r²SCAN+rVV10 gives a film of hexagonal chromium aluminum carbide (0001) on tetragonal hafnium oxide (101) a shortest distance across of 2.02 Å and an interface dipole of 0.385 eV.